When tungsten at the Σ3 (112)[1-10] symmetric tilt grain boundary in fcc rhodium (Rh-site substitution at the site of greatest compression, GB area per solute 0.71 nm²) is calculated with r2SCAN (remark: this method missed its lab check), the segregation energy relative to a substitutional site in bulk Rh (negative = favorable segregation) is 0.07 eV.